[hybrid DFT (HSE06)] monoclinic HfO2, substitutional W on the Hf site, charge 0, spin 1, about C1 symmetry, nucleus: Hf with 7 O at 2.05 to 2.24 Å, 3.42 Å from the atom with the most spin (remark: hardly checked against measurements for such a metal; the isotropic part lacks core polarization): A_iso(¹⁷⁷Hf) = 5.21 MHz, ¹⁷⁷Hf dipolar HFC A_dip (A∥ = A_iso + 2A_dip) = 0.20 MHz